First-principles data

According to rVV10, BaSrTi2O6 (space group Fm-3m) has a ΔE$_{f}$ of -3.36 eV per atom.
At the PBE0 level, yellow-phase CsI$_{3}$Sn shows a theoretical energy band gap of 3.36 eV.